rhombohedral Zn4CuAg3 (R-3m, rhombohedral) was studied in SevenNet-0 (machine-learned potential), where its v_t (polycrystal) equals 1.166 km s⁻¹ and its θ_D from the mean sound velocity equals 157.7 K.